First-principles data

With GGA-PBEsol, we obtain for a 2D slab of InS a CBM depth below vacuum of 4.48 eV. Calculations on a sheet of AsSbSeTe2 with r²SCAN (remark: doubtful) yield a CBM depth below vacuum of 4.93 eV. Calculations on a 2D slab of GaB$_3$N$_2$P$_2$ (-2% in-plane uniaxial strain perpendicular to the shortest lattice vector) with vdW-DF3-opt2 (remark: doubtful: the cell may not be fully relaxed) yield a CBM depth below vacuum of 3.78 eV. With HSE, we obtain for a 2D slab of CdI$_2$ a CBM depth below vacuum of 3.56 eV. With HSE, we obtain for a 2D slab of ordered MoSSe$_{0.5}$Te$_{0.5}$ (remark: doubtful) a CBM depth below vacuum of 4.18 eV. Calculations on a 2D slab of YI$_3$ (lattice parameters set to NpI$_3$ values) with HISS yield a CBM depth below vacuum of 3.44 eV. Calculations on a 2D slab of SnS$_2$ (in-plane strain: +2%, biaxial) with GGA-PBEsol yield a CBM depth below vacuum of 5.33 eV. With GGA-PBEsol, we obtain for a 2D slab of ordered SnSe$_{0.75}$Te$_{0.25}$ (in-plane strain: +1.5%, biaxial) a CBM depth below vacuum of 3.59 eV.